Computed values

Formula  Symmetry  Case  Theory  Volume per atom [Å³ per atom]
TaNbMo6  P4/mmm  -1% biaxial strain in the (100) plane  DFT-PBEsol  15.6
NaGaGeO4  I-4  -  SCAN+rVV10  13.9